Simulation summary

Calculations on a pair made of a Cl-on-C substitution and a P-on-Si substitution in 4H-silicon carbide (4H polytype, charge -1, spin 1/2, on the hexagonal site of C and the quasi-cubic site of Si, about C1 symmetry, nucleus: C with 4 Si at 1.84 to 1.89 Å, 1.84 Å from the atom with the most spin) with hybrid DFT (HSE06) (remark: rough, as it's sensitive to the k-mesh) yield a principal ¹³C hyperfine coupling constant of smallest magnitude of 19.2 MHz, a middle principal component of the carbon-13 HFC tensor (ordered by magnitude) of 19.4 MHz, a ¹³C hyperfine principal value Azz (largest in magnitude) of 27.7 MHz and a part of the ¹³C hyperfine constant a_iso due to core-electron spin polarization of -1.46 MHz.

With DFT (r2SCAN), we obtain for an In atom (neighbours O at 2.16, 2.20, 2.23, 2.27 and 2.29 Å; H at 1.84 Å; nearest metal Ga at 3.13 Å; 1.84 Å from the defect) at interstitial H (charge -1; as H on metal; nearest metals In at 1.8 Å, In at 1.9 Å, Ga at 2.9 Å, Ga at 3.0 Å and Ga at 3.1 Å) in amorphous indium gallium zinc oxide with an atomic ratio of In:Ga:Zn = 3:2:1 (remark: such values missed their lab check, which had only other elements; a learned potential made the glass; usually not the lowest form at this charge; includes a lasting rearrangement of the glass) a ¹¹⁵In quadrupole coupling C_Q (eQV_zz/h) of -200 MHz and a ηQ of 0.39.

Calculations on an O vacancy holding one H in amorphous In-Si oxide (In:Si = 5:1) (mean over sites) with DFT (r2SCAN) (remark: a learned potential made the glass; not checked against measurements; the RPA puts such levels lower in energy; some of its traps are shallow in r2SCAN, and may ionise in a larger cell; leaves out sites that trap nothing; at some sites another trap is over 1 eV lower) yield a (1+/1−) transition level below the conduction band of -1.14 eV and a position of the +1/-1 charge-state transition below the conduction band bottom, once each charge state has taken any downhill hop of -1.29 eV.

With RPBE on r²SCAN geometries, we obtain for Au on Ru's site in amorphous Ru72B28 (mean over sites) (remark: not checked against measurements; a learned potential made the glass; some hops end in hardly any well; sites were chosen for an easy hop of the host's atom) an Em (hop into adjacent Ru vacancy) of 0.47 eV.

Calculations on a pair made of a Fe-on-Ga substitution and a Mg-on-Ga substitution in β-gallium oxide (No. 12) (charge 0, spin 2, on the Ga site with 6 O at a mean 2.00 Å and the Ga site with 6 O at a mean 2.00 Å, about C1 symmetry, nucleus: Fe with 6 O at 1.79 to 2.10 Å, part of the defect and with the most spin) with hybrid DFT (HSE06) (remark: transition-metal guests' couplings missed their lab check; the orbital term is left out, and may be large) yield an isotropic component of the ⁵⁷Fe A tensor of -17.1 MHz and an anisotropic ⁵⁷Fe hyperfine coupling constant b (A∥ = a + 2b) of 3.22 MHz.

Calculations on the etch step (*Ge)2(*GeBr)GeBr + NH3(g) → (*Ge)2(*GeBr)Ge(NH2) + HBr(g) (NH3 replacing Br) on dimerized Ge(100)-(2×1) with one terminal Ge-Br bond per dimer atom (in-plane cell area of 1.28 nm²) with r²SCAN+rVV10 yield a ΔZPE_ads (before reaction) of 0.12 eV and a zero-point correction ΔE_ZPE to the energy of reaction from isolated reactants to isolated products of -0.09 eV.

Calculations on gaseous PF2 (name: phosphorus difluoride) with binary-encounter-Bethe (BEB) theory on G0W0 levels//ωB97X-D3(BJ) (remark: not checked against measurements) yield a total EI cross section (70 eV) of 5.10 Å², a total EI cross section (100 eV) of 5.26 Å², a total EI cross section (200 eV) of 4.58 Å², a total EI cross section (500 eV) of 2.91 Å² and a total EI cross section (1000 eV) of 1.82 Å².

With DFT (PBEsol), we obtain for Ag at the coincidence interface of Mo(110) with Ta-terminated WC-type TaN(0001) (one solute atom per 1.05 nm², matched at 15:14 surface cells, rotated by 0.4°, TaN strained by 1.4% and -0.7%) (remark: the same calculation in r2SCAN missed its lab check; an idealized interface, with no sites tried inside the TaN) a Δ(2γ_int) per solute atom in the Rice-Wang model, solute on the Mo fracture surface (negative = embrittling) of -1.20 eV.

With r²SCAN+rVV10, we obtain for a C atom (bonded to H and 2 C, and to Ir of the surface; one of 3 alike) of intact adsorbed CpH on Ir(111) with one fcc-bound O atom per four top-layer Ir atoms (2×2 periodicity) (at a coverage of 0.98/nm²) (remark: a bond of the surface opens) a bond distance R(C–H) of 1.08 Å, a shortest C–C bond length of 1.42 Å, a maximum C–C bond length of 1.52 Å, a C–Ir(surf) bond length of 2.20 Å and a height above the topmost non-hydrogen atom of the adsorbate-free surface of 1.1 Å.

Calculations on Zn_Hf near the a-HfO2/a-InGa3Zn2O8 interface (within a-HfO2, 1.0 Å beyond interface 1, first shell of 5 O) with TASK (remark: one site in one model; involves a charge at which the stack's own anions bond to each other; not converged with the cell's size; the same calculation in HSE06 missed its lab check) yield an effective U for charge state -1 of -0.89 eV.

With r²SCAN+rVV10, we obtain for the O-centered Hf₂O dangling bond near the monolayer WS2–amorphous HfO2 interface after H addition (1.2 Å into the a-HfO2 from interface 1) (remark: one site in one model; a lower structure may be missing; not checked against measurements) a reaction energy for passivation exchanging atoms with gas-phase H2, Fermi level at mid-gap of monolayer WS2, exothermic negative of -1.32 eV.

Calculations on the step Hf(N(CH3)2)(NH2)* → Hf(NH2)* + N(CH3)2* on the Hf/N-terminated HfN(100) surface with harmonic transition-state theory on RPBE//rev-vdW-DF2 yield a log10 of the forward rate constant in s⁻¹ at 200 °C of -4.3, a log10 of the forward rate constant in s⁻¹ at 300 °C of -1.3, a log10 of the forward rate constant in s⁻¹ at 400 °C of 0.8 and a log10 of the reverse rate coefficient in s⁻¹ per surface site at 300 °C, for unit coverages of the reacting species of 5.7.